DFT results

hcp Zr (325̄3) twin boundary / LAK + Landauer transport (remark: the same calculation in r2SCAN missed its lab check; a lower structure may exist; may depend on the cell's size) / area-normalized resistance 2.55 fΩ m² / average probability of electron reflection 55.1 % / ballistic Landauer conductance per unit area 0.2165 ×10¹⁵ S/m²
Σ5 (310)[001] symmetric tilt grain boundary in CsCl-type RhAl / r2SCAN + Landauer transport (remark: this method missed its lab check on pure metals' clean boundaries) / area-normalized resistance 2.05 fΩ m² / average probability of electron reflection 48.1 % / ballistic Landauer conductance per unit area 0.2349 ×10¹⁵ S/m²
the CsCl-type RuAl(110) / about 10 Å of melt-quenched Ta2N / CsCl-type RuAl(110) junction, mean of 3 small samples, listed from the bottom up, close-packed rows parallel / r2SCAN + Landauer transport (remark: this method missed its lab check on sharp joins of pure metals; a learned potential made the glass; the film has at least partly crystallized; it has moments that may be an artifact) / area-normalized resistance 4.16 fΩ m²
the fcc Cu(111) / 3 atomic planes of Ta-terminated rock-salt TaN(111) / hcp Ru(0001) junction, listed from the bottom up, matched at 13:9:12 surface cells, strained by up to 1.4%, each crystal's close-packed rows turned from the last one's by 14° then 30° / PBEsol + Landauer transport (remark: the same calculation in r2SCAN missed its lab check on sharp joins of pure metals; an idealized interface) / area-normalized resistance 1.22 fΩ m² / mean electron reflectivity seen from the lower Cu 54.0 % / mean electron reflectivity seen from the upper Ru 70.3 % / ballistic Landauer conductance per unit area 0.5102 ×10¹⁵ S/m²
asymmetric 43.2° grain boundary (5 -8 4)/(-10 -2 1) (Σ35) in fcc Al / LAK + Landauer transport (remark: the same calculation in r2SCAN missed its lab check; a lower structure may exist) / area-normalized resistance 0.374 fΩ m² / average probability that an electron coming from the (5 8̄ 4) grain is reflected 33.3 % / average probability that an electron coming from the (1̄0 2̄ 1) grain is reflected 35.5 % / ballistic Landauer conductance per unit area 0.9190 ×10¹⁵ S/m²
hcp Ru (437̄3) twin boundary / r2SCAN + Landauer transport (remark: this method missed its lab check; a lower structure may exist) / area-normalized resistance 0.648 fΩ m² / average probability of electron reflection 50.1 % / ballistic Landauer conductance per unit area 0.7723 ×10¹⁵ S/m²
asymmetric 52.2° grain boundary (5 -11 3)/(-5 -9 7) (Σ31) in CsCl-type RuAl / LAK + Landauer transport (remark: the same calculation in r2SCAN missed its lab check on pure metals' clean boundaries; a lower structure may exist; without spin, though a magnetic state lies lower) / area-normalized resistance 1.79 fΩ m² / average probability that an electron coming from the (5 1̄1 3) grain is reflected 70.3 % / average probability that an electron coming from the (5̄ 9̄ 7) grain is reflected 71.2 % / ballistic Landauer conductance per unit area 0.3956 ×10¹⁵ S/m²
the L12 Al3Sc(111) / 7 atomic planes of N-terminated rock-salt TiN(111) / L12 Al3Sc(111) junction, listed from the bottom up, matched at 1:4:1 surface cells, strained by up to 2.3%, close-packed rows parallel, the two leads aligned / PBEsol + Landauer transport (remark: the same calculation in r2SCAN missed its lab check on sharp joins of pure metals; an idealized interface) / area-normalized resistance 4.39 fΩ m² / average probability of electron reflection 70.5 % / ballistic Landauer conductance per unit area 0.1607 ×10¹⁵ S/m²
[12̄10](303̄4) symmetric tilt GB (tilt axis, then GB plane) in hcp Os / LAK + Landauer transport (remark: the same calculation in r2SCAN missed its lab check) / area-normalized resistance 0.660 fΩ m² / average probability of electron reflection 47.1 % / ballistic Landauer conductance per unit area 0.7144 ×10¹⁵ S/m²
Σ67 (337)[1-10] symmetric tilt grain boundary in fcc Au / PBEsol + spin-orbit coupling + Landauer transport (remark: the same calculation in r2SCAN missed its lab check; a lower structure may exist; may depend on the cell's size; the boundary changed form in its last relaxation) / area-normalized resistance 0.129 fΩ m² / average probability of electron reflection 10.1 % / ballistic Landauer conductance per unit area 0.7830 ×10¹⁵ S/m²
fcc Ir(111)/N/fcc Ir(111) junction with 6.9 N atoms per nm², listed from the bottom up, close-packed rows parallel, the two leads aligned / PBEsol + Landauer transport (remark: the same calculation in r2SCAN missed its lab check on sharp joins of pure metals; an idealized interface) / area-normalized resistance 0.611 fΩ m² / average probability of electron reflection 53.7 % / ballistic Landauer conductance per unit area 0.8779 ×10¹⁵ S/m²
Σ29 (423)[11-2] symmetric tilt grain boundary in bcc Nb / PBEsol + Landauer transport (remark: the same calculation in r2SCAN missed its lab check) / area-normalized resistance 0.543 fΩ m² / average probability of electron reflection 50.7 % / ballistic Landauer conductance per unit area 0.9326 ×10¹⁵ S/m²
Σ9 (221)[1-10] symmetric tilt grain boundary in CsCl-type IrAl / r2SCAN + Landauer transport (remark: this method missed its lab check on pure metals' clean boundaries; may not be converged) / area-normalized resistance 5.27 fΩ m² / average probability of electron reflection 62.0 % / ballistic Landauer conductance per unit area 0.1176 ×10¹⁵ S/m²
fcc Rh(111)–fcc Rh(111) contact with a bcc Mo(110) interlayer 4 monolayers thick, listed from the bottom up, matched at 6:5:6 surface cells, strained by up to 3%, each crystal's close-packed rows turned from the last one's by 19° then 19°, the two leads twinned / r2SCAN + Landauer transport (remark: this method missed its lab check on sharp joins of pure metals; an idealized interface; it has moments that may be an artifact; a lower structure may exist) / area-normalized resistance 1.62 fΩ m² / average probability of electron reflection 78.4 % / ballistic Landauer conductance per unit area 0.4846 ×10¹⁵ S/m²
B1 TiN (001)–FCC Rh (111) contact, listed from the bottom up, matched at 11:16 surface cells, strained by up to 1.2%, each crystal's close-packed rows turned from the last one's by 4° / PBEsol + Landauer transport (remark: the same calculation in r2SCAN missed its lab check on sharp joins of pure metals; an idealized interface) / area-normalized resistance 1.56 fΩ m² / avg. electron reflectance as seen from the bottom TiN side 60.0 % / mean electron reflectivity seen from the upper Rh 79.8 % / ballistic Landauer conductance per unit area 0.4475 ×10¹⁵ S/m²
Σ83 (735)[11-2] symmetric tilt grain boundary in bcc W / PBEsol + Landauer transport (remark: the same calculation in r2SCAN missed its lab check) / area-normalized resistance 1.23 fΩ m² / average probability of electron reflection 53.0 % / ballistic Landauer conductance per unit area 0.4301 ×10¹⁵ S/m²
[12̄10](303̄1) symmetric tilt GB (tilt axis, then GB plane) in hcp Re / LAK + Landauer transport (remark: the same calculation in r2SCAN missed its lab check; may depend on the cell's size) / area-normalized resistance 1.28 fΩ m² / average probability of electron reflection 57.0 % / ballistic Landauer conductance per unit area 0.4464 ×10¹⁵ S/m²
(111)[1-10] symmetric tilt grain boundary in θ-CuAl2 / r2SCAN + Landauer transport (remark: this method missed its lab check on pure metals' clean boundaries; may include another fault beside the boundary; a lower structure may exist) / area-normalized resistance 0.845 fΩ m² / average probability of electron reflection 45.1 % / ballistic Landauer conductance per unit area 0.5333 ×10¹⁵ S/m²
Σ3 (112)[1-10] symmetric tilt grain boundary in CsCl-type NiAl / PBEsol + Landauer transport (remark: the same calculation in r2SCAN missed its lab check on pure metals' clean boundaries) / area-normalized resistance 0.280 fΩ m² / average probability of electron reflection 22.7 % / ballistic Landauer conductance per unit area 0.8113 ×10¹⁵ S/m²
the bcc W(110) / fcc Al(111) junction, listed from the bottom up, matched at 14:15 surface cells, strained by up to 1.6%, each crystal's close-packed rows turned from the last one's by 11° / PBEsol + spin-orbit coupling + Landauer transport (remark: the same calculation in r2SCAN missed its lab check; an idealized interface) / area-normalized resistance 2.00 fΩ m² / mean electron reflectivity seen from the lower W 54.5 % / mean electron reflectivity seen from the upper Al 78.0 % / ballistic Landauer conductance per unit area 0.3319 ×10¹⁵ S/m²
C11b MoSi₂(110) homojunction with an interfacial fluorine coverage of 7.1 atoms/nm², listed from the bottom up, close-packed rows parallel / LAK + Landauer transport (remark: the same calculation in r2SCAN missed its lab check on sharp joins of pure metals; an idealized interface; sensitive to the cell, as the crystal has few channels; a lower structure may exist) / area-normalized resistance 13.8 fΩ m² / average probability of electron reflection 58.9 % / ballistic Landauer conductance per unit area 0.04280 ×10¹⁵ S/m²
Σ9 CSL boundary in fcc Ag (asymmetric tilt, (771)/(5̄5̄7) planes, [11̄0] axis) / PBEsol + Landauer transport (remark: the same calculation in r2SCAN missed its lab check; a lower structure may exist) / area-normalized resistance 0.225 fΩ m² / average probability that an electron coming from the (771) grain is reflected 18.5 % / average probability that an electron coming from the (5̄5̄7) grain is reflected 14.6 % / ballistic Landauer conductance per unit area 0.7348 ×10¹⁵ S/m²
Σ3 (112) twin boundary in B20 CoSi / PBEsol + Landauer transport (remark: the same calculation in r2SCAN missed its lab check on pure metals' clean boundaries; sensitive to the cell, as the crystal has few channels; its magnetic state is unsure) / area-normalized resistance 20.8 fΩ m² / average probability of electron reflection 61.3 % / ballistic Landauer conductance per unit area 0.02949 ×10¹⁵ S/m²
Cu(111) (fcc)/LaSi₂(100) (ThSi₂-type) contact, listed from the bottom up, matched at 22:2 surface cells, strained by up to 2.5%, each crystal's close-packed rows turned from the last one's by 12° / LAK + Landauer transport (remark: the same calculation in r2SCAN missed its lab check on sharp joins of pure metals; an idealized interface) / area-normalized resistance 1.50 fΩ m² / mean electron reflectivity seen from the lower Cu 69.8 % / mean interface reflection probability for electrons from the upper LaSi₂ 31.6 % / ballistic Landauer conductance per unit area 0.3368 ×10¹⁵ S/m²
Σ41 (338)[1-10] symmetric tilt grain boundary in bcc Mo / LAK + Landauer transport (remark: the same calculation in r2SCAN missed its lab check) / area-normalized resistance 0.800 fΩ m² / average probability of electron reflection 48.4 % / ballistic Landauer conductance per unit area 0.6042 ×10¹⁵ S/m²
MnP-type RhSi 61° (7̄ 1̄ 2)/(5̄ 3 2) asymmetric GB / LAK + Landauer transport (remark: the same calculation in r2SCAN missed its lab check on pure metals' clean boundaries; a lower structure may exist; sensitive to the cell, as the crystal has few channels) / area-normalized resistance 10.9 fΩ m² / average probability that an electron coming from the (7̄ 1̄ 2) grain is reflected 62.2 % / average probability that an electron coming from the (5̄ 3 2) grain is reflected 75.7 % / ballistic Landauer conductance per unit area 0.06308 ×10¹⁵ S/m²
the fcc Rh(111) / 3.6 Cl atoms per nm² / fcc Rh(111) junction, listed from the bottom up, close-packed rows parallel, the two leads aligned / PBEsol + Landauer transport (remark: the same calculation in r2SCAN missed its lab check on sharp joins of pure metals; an idealized interface) / area-normalized resistance 0.247 fΩ m² / average probability of electron reflection 34.9 % / ballistic Landauer conductance per unit area 1.411 ×10¹⁵ S/m²
Σ5 (790)/(11 -3 0)[001] asymmetric tilt grain boundary in bcc Ta / PBEsol + spin-orbit coupling + Landauer transport (remark: the same calculation in r2SCAN missed its lab check) / area-normalized resistance 0.738 fΩ m² / average probability that an electron coming from the (790) grain is reflected 56.2 % / average probability that an electron coming from the (11 3̄ 0) grain is reflected 57.4 % / ballistic Landauer conductance per unit area 0.7700 ×10¹⁵ S/m²
MnP-type NiSi(010) / CsCl-type RhAl(110) junction, listed from the bottom up, matched at 4:9 surface cells, strained by up to 2.1%, each crystal's close-packed rows turned from the last one's by 9° / r2SCAN + Landauer transport (remark: this method missed its lab check on sharp joins of pure metals; an idealized interface) / area-normalized resistance 2.48 fΩ m² / avg. electron reflectance as seen from the bottom NiSi side 61.0 % / mean interface reflection probability for electrons from the upper RhAl 45.8 % / ballistic Landauer conductance per unit area 0.2149 ×10¹⁵ S/m²
fcc Al(111)–fcc Al(111) contact with a bcc Ta(110) interlayer 4 monolayers thick, listed from the bottom up, matched at 6:5:6 surface cells, strained by up to 3.1%, each crystal's close-packed rows turned from the last one's by 19° then 19°, the two leads twinned / LAK + Landauer transport (remark: the same calculation in r2SCAN missed its lab check on sharp joins of pure metals; an idealized interface) / area-normalized resistance 1.94 fΩ m² / average probability of electron reflection 73.0 % / ballistic Landauer conductance per unit area 0.3766 ×10¹⁵ S/m²
Σ11 (77-1)/(-5-57)[1-10] asymmetric tilt grain boundary in fcc Cu / r2SCAN + Landauer transport (remark: this method missed its lab check; a lower structure may exist; may depend on the cell's size) / area-normalized resistance 0.187 fΩ m² / average probability that an electron coming from the (771̄) grain is reflected 19.5 % / average probability that an electron coming from the (5̄5̄7) grain is reflected 15.7 % / ballistic Landauer conductance per unit area 0.9419 ×10¹⁵ S/m²
hcp Ru(0001) / 3 atomic planes of N-terminated rock-salt TiN(111) / fcc Rh(111) junction, listed from the bottom up, matched at 9:7:9 surface cells, strained by up to 1.4%, each crystal's close-packed rows turned from the last one's by 19° then 19° / LAK + Landauer transport (remark: the same calculation in r2SCAN missed its lab check on sharp joins of pure metals; an idealized interface) / area-normalized resistance 3.51 fΩ m² / mean electron reflectivity seen from the lower Ru 85.6 % / mean electron reflectivity seen from the upper Rh 88.8 % / ballistic Landauer conductance per unit area 0.2489 ×10¹⁵ S/m²